compound  symmetry  functional  result
La2Mg4IrCu  Amm2  r2SCAN meta-GGA  C_abs/V of a small sphere in water (400–700 nm) 18 μm²/μm³; C_abs/V of a small sphere in water (700–1350 nm) 5.3 μm²/μm³
K2C6O4Br2·2H2O  P21/c  r2SCAN+rVV10  11 component of the elastic stiffness tensor in Voigt notation 30.6 GPa; 12 component of the elastic stiffness tensor in Voigt notation 15.4 GPa; 13 component of the elastic stiffness tensor in Voigt notation 15.0 GPa; 22 component of the elastic stiffness tensor in Voigt notation 52.5 GPa; 23 component of the elastic stiffness tensor in Voigt notation 20.5 GPa; 33 component of the elastic stiffness tensor in Voigt notation 53.7 GPa
Pd8SnAs2  C2/m  r2SCAN meta-GGA  number of electrons in occupied 4d states per Pd atom 9.3; band center ε_4d − EF of occupied Pd states -2.99 eV; number of electrons in occupied 5s states per Sn atom 1.3; band center ε_5s − EF of occupied Sn states -8.23 eV; number of electrons in occupied 5p states per Sn atom 2.6; band center ε_5p − EF of occupied Sn states -3.82 eV
CaCuSn2  Cmcm  r2SCAN meta-GGA  interband contribution to ε2 at 3 eV 18; interband contribution to ε2 at 5 eV 6.1
C16H28N2O5  P1  r2SCAN+rVV10  electron effective mass m* 13.00 mₑ
Ag2MgCl6  P21/c  HSE06 hybrid DFT  calculated minimum direct band gap 1.38 eV
LaRhPdP2  P4/nmm  r2SCAN meta-GGA  formation enthalpy -1.10 eV atom⁻¹
CrTa2O5N  Pc  r2SCAN+U  hole mass along the b-axis 7.5 mₑ; hole effective mass mh* at 7° from the (001) normal 12 mₑ; effective mass of holes at 7° to the a-axis 18 mₑ
TaMoCN  Imm2  r2SCAN meta-GGA  closest Mo–C contact distance 2.20 Å; closest Ta–N contact distance 2.20 Å
Ca6Ge2N  P21/c  r2SCAN meta-GGA  interstitial electron count per f.u. 0.52
Zr6CuAl2  P-62m  r2SCAN meta-GGA  Zr 4d partial density of states at the Fermi level per eV per Zr atom 1.13; Cu 3d partial density of states at the Fermi level per eV per Cu atom 0.14; Al 3p partial density of states at the Fermi level per eV per Al atom 0.45
Ag6NiF12  R-3  r2SCAN+U  d(log moment)/d(log volume) 0.11; inverse volume compressibility 68.8 GPa